Computed values

r²SCAN+rVV10 run on trigonal Sc2Sn3N4 (P3m1) finished: average volume per atom = 15.1 Å³ per atom
r2SCAN meta-GGA run on hexagonal Ti7B3 (P6_3/mcm) finished: formation enthalpy = -0.26 eV/atom